DFT results

| formula | case | method | remark | E_vac − E_F [eV] |
|---|---|---|---|---|
| Zr4S5Te2Se | sheet | GGA-PBE | doubtful | 5.1 |
| ordered Zr0.5Ti0.5Se2 | freestanding sheet, +1% biaxial strain in its plane | DFT-LDA | - | 5.5 |
| ordered ZrS0.5SeTe0.5 | freestanding sheet, +2% biaxial strain in its plane | WC | - | 5.1 |
| GeSe2 | freestanding sheet | PBE+SOC | - | 5.5 |